Task: estimate the LDA result for (Li, Y) co-doped layered hexagonal ZnO with 4.17% Li and 4.17% Y on the cation sites, layers held flat (unstressed, disorder represented by a single Zn44Li2Y2O48 quasirandom cell) (remark: not checked against measurements).
Answer: energy relative to the wurtzite phase 99.7 meV per formula unit

Q: What does PBEsol on r²SCAN geometries give for one impact of a neutral 15 eV Ar atom on reconstructed F-terminated amorphous Al2O3 (normal incidence, impact parameter 1.32 Å to F (0.7 Å above the top) and 1.45 Å to Al (0.5 Å below the top), slab at 0 K, at the instant of peak force on the projectile) (remark: not checked against measurements; one trajectory, not a mean; a learned potential made the glass)?
A: The potential energy (relative to the slab at rest and the projectile far away) is 5.10 eV.